The reaction Al-O + CH3OH → Al-OCH3 + H-O of one molecule with one Al-O bond in Al2O3 in the amorphous state (at one 1.91 Å bond picked as typical, with the attacked Al bonded to 5 O, and the leaving O to 4 Al at angles of 91°, 92° and 156° to the bond, with the molecule beside it, before it reacts) was studied in r2SCAN+rVV10 (remark: a learned potential made the glass; other bonds change too), where its internuclear distance r between the attacked aluminum and the leaving oxygen equals 1.85 Å, its internuclear distance r between the attacked aluminum and the oxygen of the attacking molecule equals 1.97 Å, its distance between the attacking molecule's oxygen and the transferring hydrogen equals 0.99 Å and its O···H distance (leaving atom to transferred atom) equals 3.03 Å. Within r2SCAN+rVV10, the reaction Al-O + NH3 → Al-NH2 + H-O of one molecule with one Al-O bond in amorphous HfAl2O5 (at one 1.79 Å bond picked as typical, with the attacked Al bonded to 4 O, and the leaving O to 1 Al and 2 Hf at angles of 120° and 128° to the bond, with the molecule beside it, before it reacts) (remark: a learned potential made the glass; other bonds change too) is found to have an internuclear distance r between the attacked aluminum and the leaving oxygen of 1.79 Å, an internuclear distance r between the attacked aluminum and the nitrogen of the attacking molecule of 3.02 Å, a distance between the attacking molecule's nitrogen and the transferring hydrogen of 1.02 Å and an O···H distance (leaving atom to transferred atom) of 3.67 Å. Within r2SCAN+rVV10, the reaction Al-O + H2O → Al-OH + H-O of one molecule with one Al-O bond in Zr2Al2O7 in the amorphous state (at one 1.81 Å bond picked as typical, with the attacked Al bonded to 5 O, and the leaving O to 1 Al and 2 Zr at angles of 112° and 133° to the bond, at the transition state) (remark: a learned potential made the glass; other bonds change too; the attacked bond doesn't fully break; a higher saddle may lie on the way) is found to have an internuclear distance r between the attacked aluminum and the leaving oxygen of 1.90 Å, an internuclear distance r between the attacked aluminum and the oxygen of the attacking molecule of 2.15 Å, a distance between the attacking molecule's oxygen and the transferring hydrogen of 1.42 Å and an O···H distance (leaving atom to transferred atom) of 1.07 Å. The reaction Al-O + H2O → Al-OH + H-O of one molecule with one Al-O bond in Al2SiO5 in the amorphous state (for one 1.8 Å Al–O linkage taken as typical, its attacked Al starting with 4 bonds to O and its outgoing O with 3 to Al at 123° and 127° to the linkage, once the molecule has reacted) was studied in r2SCAN+rVV10 (remark: a learned potential made the glass; other bonds change too; the attacked bond doesn't fully break), where its internuclear distance r between the attacked aluminum and the leaving oxygen equals 1.99 Å, its internuclear distance r between the attacked aluminum and the oxygen of the attacking molecule equals 1.89 Å, its distance between the attacking molecule's oxygen and the transferring hydrogen equals 2.57 Å and its O···H distance (leaving atom to transferred atom) equals 1.01 Å.